Calculated properties

| Crystal | Space group | Functional | Polycrystalline longitudinal elastic wave velocity vl [km s⁻¹] | Polycrystalline transverse sound velocity [km s⁻¹] | Debye temperature from elastic wave velocities [K] | observed |
|---|---|---|---|---|---|---|
| GaLiGe | F-43m | PET-OMat-S (machine-learned potential) | 4.408 | 2.599 | 326.6 | - |
| NaCl-type lithium bromide | - | PET-MAD-S 1.6 (machine-learned potential) | 3.861 | 2.301 | 277.3 | longitudinal speed of sound = 3.622 km/s (NaCl structure, polycrystal, derived from elastic constants and density, VRH average), transverse speed of sound = 2.083 km/s (rock salt, 295 K, Hill average of single-crystal elastic constants, ultrasonic pulse), Debye temperature = 246.8 K (NaCl structure, from elastic constants, zero pressure) |